Calculations on an In2CuPSe2(001) slab (I-4m2, #119) with HSE06, as a correction to r2SCAN+rVV10 yield an ionisation energy (IE) of the most stable crystal face calculated with HSE06 of 5.41 eV and an EA (HSE06) of 4.45 eV.
Calculations on Cu2YTe3 (C2/m, #12) with PBEsol yield an E_f of -0.58 eV atom⁻¹.
With HSE06, we obtain for gallium(III) telluride (Ga2Te3) (Cc, #9) a calculated smallest direct gap of 1.51 eV and a calculated fundamental gap including spin–orbit effects of 1.14 eV. Experiment gives Ga2Te3 (F-43m) a band gap of 1.1 eV (298 K).
Calculations on CuNaS2 (P21/c, #14) with DD-r2SCANH with spin-orbit coupling yield a calculated band gap of 2.05 eV.
With r2SCAN, we obtain for monoclinic nickel diphosphide (C2/c, #15) an E_f of -0.42 eV atom⁻¹. Experiment gives NiP2 (C2/c) a formation enthalpy of -129.3 kJ/mol, or -0.4467 eV/atom (298 K, relative to white phosphorus).
With r2SCAN, we obtain for Hf5BN4 (Cmcm, #63) a shear modulus of elasticity of 164 GPa and an E-modulus of 408 GPa.
Calculations on Rb3Ge4 (P-4) with r2SCAN yield a V/N of 39.1 Å^3/atom.
With r2SCAN, from the elastic constants, we obtain for Sn8Mg8Sb15P (C2, #5) a longitudinal elastic wave velocity of the polycrystalline aggregate of 3.81 km/s, a polycrystalline transverse sound velocity of 2.03 km/s and a Debye temperature θ_D calculated from elastic constants of 207 K.